Computed values

indium nitride, Ta on the In site (Ta_In), charge state +2
functional: r2SCAN meta-GGA
distance between Ta and its 4 nearest N neighbours: 1.97 Å
Ta–N bond-stretching stiffness for each of the 4 N atoms closest to Ta: 15.7 eV/Å²